At the MACE-MPA-0 (machine-learned potential) level, SnHfGe2O8 (P2/m, No. 10) shows a K_0 of 194 GPa.
At the GGA-PBE level, a neutral sodium antisite on the cadmium site in CdHgScNa (P4mm, No. 99) (calculated in a cell of 32 atoms) shows a density of states within about 0.4 eV of the Fermi energy of 0.702 states/eV per atom.